{"compound": "Ir2Ni2Cu2AlGa5", "space_group": "I4mm", "method": "PBEsol", "V/N [A^3/atom]": 13}
{"compound": "Sc2AgGa", "space_group": "Fm-3m", "system": "neutral Ag-on-Sc antisite, 32-atom cell", "method": "HSE06", "DOS near EF (about ±0.4 eV) [states/eV per atom]": 0.459}